Simulation summary

formula	space group	method	calculated band gap [eV]
Ti4Sn2N	Pbam, No. 55	r2SCAN	0.00